Simulation summary

With WC, we obtain for Ga6ZnCa (No. 123) (remark: doubtful: it includes the strain energy of another functional's geometry) an energy of formation of -0.2 eV per atom.
Calculations on HfNb8 (No. 139) with HSE06 hybrid DFT yield an energy of formation of 0.0 eV per atom.
With r2SCAN meta-GGA, we obtain for FeRh3AlGa (I4/mmm) an energy of formation of -0.7 eV per atom.
Calculations on Hg3AsClI2 (Pm) with PBEsol+SOC yield an energy of formation of -0.4 eV per atom.
With r2SCAN+D3(BJ), we obtain for BiLi4Cs2Sb (No. 25) an energy of formation of -0.7 eV per atom.
Calculations on MgPtLa2N (No. 123) with DFT (PBEsol) yield an energy of formation of -0.9 eV per atom.
With r2SCAN meta-GGA, we obtain for Rh3Ti2Mg (No. 123) an energy of formation of -0.8 eV per atom.
Calculations on AlKS2 (No. 40) with r2SCAN meta-GGA yield an energy of formation of -1.5 eV per atom.
Calculations on ZnAgAsSe4 (No. 82) with r2SCAN+D3(BJ)-ATM yield an energy of formation of -0.3 eV per atom.
With MS2, we obtain for MoTaSi (No. 189) an energy of formation of -0.5 eV per atom.
With HSE06 hybrid DFT, we obtain for InAuPt (No. 74) an energy of formation of -0.4 eV per atom.
With HSE06 hybrid DFT, we obtain for GaAuSe2 (No. 122) an energy of formation of -0.4 eV per atom.
Measurements on Cu3P (P63cm) find a formation enthalpy of -152.3 kJ/mol (298 K). With HSE06 hybrid DFT, we obtain for copper(I) phosphide (No. 182) an energy of formation of 0.1 eV per atom.
With r2SCAN meta-GGA, we obtain for LaNiAuGa (R3m) an energy of formation of -0.6 eV per atom.
Calculations on GaNaGeO4 (No. 82) with DFT (PBEsol) yield an energy of formation of -1.8 eV per atom.
Calculations on Li2NaAs (No. 160) with HSE06 hybrid DFT yield an energy of formation of -0.6 eV per atom.